Calculated properties

Sr₂RhZn in Amm2 was studied in LDA (remark: doubtful: it includes the strain energy of another functional's geometry), where its heat of formation equals -0.26 eV/atom.
As measured, unstrained MnTe (NiAs type, P63/mmc) has an ordered moment of 5 μB (for Mn). manganese(II) telluride in Cmc2₁ (+2.4% axial strain along [100] at fixed cross-section) was studied in r2SCAN, where its largest normal-mode wavenumber at the simulation cell's Brillouin-zone center equals 192.8 cm-1, its largest local spin magnetic moment μ_spin equals 4.373 Bohr magnetons, its strain energy Es equals 3.601 meV atom⁻¹ and its stress along the uniaxial loading direction (positive for tension) equals 1.398 GPa.
Within SG4, Zn₃CdIn₂P₂N₈ in P1 is found to have a volume per atom of 11.9 Å^3/atom.
Within vdW-DF-cx, Li₂GeSeTe in P2₁/m is found to have a conduction-band effective mass of 0.25 m_e.
Within PBEsol, Ba₂YAuO₆ in Fm-3m is found to have a heat of formation of -2.20 eV/atom.
Within r2SCAN, V₂Ru₂Pt₃Au in Fmmm (remark: doubtful) is found to have a calculated energy band gap of 0.00 eV.
Cs₂SrSn₂Se₄ in C2/m was studied in SCAN (remark: doubtful: it includes the strain energy of another functional's geometry), where its heat of formation equals -1.22 eV/atom.
KNaSbH in P3m1 was studied in HISS, where its frequency of the lowest Γ-point optical mode (negative values denote imaginary frequencies) equals 53.17 cm-1.